Calculated properties

With r2SCAN, we obtain for PSeZr (P4/nmm) a net spin moment of 0.00 μB/atom.
With r2SCAN+rVV10, we obtain for HgNa2O2 (I4/mmm) a net spin moment of 0.00 μB/atom.
Calculations on KCuSc2Te4 (P2/m) with r2SCAN yield a net spin moment of 0.00 μB/atom.
Calculations on ZnIn2S4 (P3m1) with r2SCAN+rVV10 yield a net spin moment of 0.00 μB/atom.
Calculations on ThHCl (R-3m) with r2SCAN+rVV10 yield a net spin moment of 0.00 μB/atom.
With r2SCAN, we obtain for MgTlBi (Pnma) a net spin moment of 0.00 μB/atom.
Calculations on CaPtAl4Si2 (P4/mmm) with r2SCAN yield a net spin moment of 0.00 μB/atom.
Calculations on Cl2CuLi (R-3m) with r2SCAN yield a net spin moment of 0.00 μB/atom.
Calculations on K2O6SnW (Fm-3m) with r2SCAN yield a net spin moment of 0.00 μB/atom.
Calculations on Ir2Ga2B (Immm) with r2SCAN yield a net spin moment of 0.00 μB/atom.
Calculations on LaThI6 (R3) with vdW-DF3-opt2 yield a net spin moment of 0.12 μB/atom.
Calculations on Br6Na3Sc (P-31c) with HSE06 yield a net spin moment of 0.00 μB/atom.